Simulation summary

RPBE//r2SCAN+rVV10 predicts that a neutral Ga atom on In's site in bare InAs(110) (1.57 nm² cell) (remark: r2SCAN+rVV10 missed its lab check) has a ΔE_seg from layer 6 to the surface layer, negative when the atom prefers the surface layer of 0.05 eV, an E_seg(6→2), negative = favourable of 0.01 eV, an E_seg (layer 6 → layer 3), negative if favorable of -0.02 eV and an E(layer 4) − E(layer 6) of 0.00 eV.
r2SCAN+rVV10 gives a neutral Zn atom on Ga's site in clean (110) surface of GaAs strained in-plane by +3.0% (1.44 nm² cell) (remark: this method missed its lab check) a ΔE_seg from layer 6 to the surface layer, negative when the atom prefers the surface layer of -0.23 eV, an E_seg(6→2), negative = favourable of 0.00 eV, an E_seg (layer 6 → layer 3), negative if favorable of -0.07 eV and an E(layer 4) − E(layer 6) of -0.03 eV.
RPBE//r2SCAN+rVV10 gives a neutral P atom on Sb's site in bare InSb(110) (1.80 nm² cell) (remark: r2SCAN+rVV10 missed its lab check) a ΔE_seg from layer 6 to the surface layer, negative when the atom prefers the surface layer of 0.24 eV, an E_seg(6→2), negative = favourable of -0.02 eV, an E_seg (layer 6 → layer 3), negative if favorable of 0.08 eV and an E(layer 4) − E(layer 6) of -0.01 eV.
RPBE//r2SCAN+rVV10 predicts that a neutral Sn atom on In's site in bare InAs(110) (1.57 nm² cell) (remark: r2SCAN+rVV10 missed its lab check; may include the trapping of the dopant's carrier) has a ΔE_seg from layer 6 to the surface layer, negative when the atom prefers the surface layer of -0.37 eV, an E_seg(6→2), negative = favourable of 0.01 eV, an E_seg (layer 6 → layer 3), negative if favorable of -0.05 eV and an E(layer 4) − E(layer 6) of -0.01 eV.
rev-vdW-DF2//r2SCAN+rVV10 gives a neutral Sn atom on Al's site in clean AlSb(110) (1.61 nm² cell) (remark: r2SCAN+rVV10 missed its lab check) a ΔE_seg from layer 6 to the surface layer, negative when the atom prefers the surface layer of -0.80 eV, an E_seg(6→2), negative = favourable of -0.26 eV, an E_seg (layer 6 → layer 3), negative if favorable of -0.22 eV and an E(layer 4) − E(layer 6) of -0.12 eV.
r2SCAN+rVV10 predicts that a neutral Bi atom on P's site in bare GaP(110) (1.25 nm² cell) (remark: this method missed its lab check) has a ΔE_seg from layer 6 to the surface layer, negative when the atom prefers the surface layer of -1.36 eV, an E_seg(6→2), negative = favourable of -0.22 eV, an E_seg (layer 6 → layer 3), negative if favorable of -0.18 eV and an E(layer 4) − E(layer 6) of -0.05 eV.
rev-vdW-DF2//r2SCAN+rVV10 gives a neutral Te atom on P's site in clean InP(110) (1.47 nm² cell) (remark: r2SCAN+rVV10 missed its lab check; may include the trapping of the dopant's carrier) a ΔE_seg from layer 6 to the surface layer, negative when the atom prefers the surface layer of -1.19 eV, an E_seg(6→2), negative = favourable of -0.45 eV, an E_seg (layer 6 → layer 3), negative if favorable of -0.34 eV and an E(layer 4) − E(layer 6) of -0.13 eV.